Calculated properties

A freestanding sheet of TiSnS4 was studied in RPBE, where its ionization potential equals 6.37 eV.
Within PBE, a sheet of BiGe2SbS5 (+1.5% biaxial strain in its plane) (remark: doubtful) is found to have an ionization potential of 5.75 eV.